DFT results

[r2SCAN] In2Ga2PSb3 (space group No. 156), neutral In antisite on the Ga site (next to 1 P and 3 Sb), 32 atoms per supercell: calculated energy separation between the highest filled and lowest empty states = 0.000 eV
[r2SCAN+rVV10] Cs4Co2Se3SF2 (space group No. 8) (remark: doubtful: it includes the strain energy of another functional's geometry): formation energy referenced to the P-3m1 phases of Cs2CoS2F and Cs2CoSe2F = 3.678 meV/atom
[r2SCAN+D3(BJ)-ATM] InGeS3, neutral Ge antisite on the S site (site 3 of 3) in a sheet, 30 atoms per supercell (remark: doubtful): electron affinity χ = 4.63 eV
[r2SCAN] K2LiGaAs2 (space group Cmce), (110) surface, 14.4 Å film: IP = 3.48 eV
[optPBE-vdW] Si4CGe3 (space group No. 156), B atom occupying a C lattice site, substitution level 1/4 (remark: doubtful: it includes the strain energy of another functional's geometry): energy of substitution = -1.20 eV
[HSE06] osmium disilicide (OsSi2) (space group No. 64): calculated smallest direct gap = 1.617 eV
[rVV10] tin monoxide (SnO) (space group No. 29), free-standing 2D crystal, 2L (remark: doubtful): CBM effective mass = 0.65 mₑ
[r2SCAN+D3(BJ)] gold difluoride (AuF2) (space group No. 64), free-standing 2D crystal, 4L (remark: doubtful: the k-mesh, or the interpolation on it, may be too coarse): electronic DOS in a window of about ±0.2 eV centered on the Fermi energy = 0.377 states/eV per atom
[PBEsol] TiNi3 (space group No. 12), Pt atom occupying a Ni lattice site (site 1 of 2), substitution level 1/27 (remark: doubtful: the average over energy may be far from the value at the Fermi level itself, and can even change the other way): electronic DOS in a window of about ±0.4 eV centered on the Fermi energy = 0.359 states/eV per atom
[PBEsol] Ca2Pb4Se3S3 (space group No. 47): cell volume per atom = 26.2 Å³ per atom
[HISS+SOC] KIrS2 (space group No. 160), (11-20)-oriented surface, 12.9 Å thick film: calculated smallest direct gap = 1.780 eV
[LDA] Au3Ge2 (space group No. 2), (010)-oriented surface, 10.5 Å thick film (remark: doubtful: it includes the strain energy of another functional's geometry): surface energy σ = 0.92 J/m²